First-principles data

According to DFT-r2SCAN, a neutral Rh vacancy (site 2 of 2) in Rh3Pt (space group I4/mmm) (32-atom cell) has a density of states N(E) averaged over approximately E_F ± 0.4 eV of 1.459 states/eV per atom.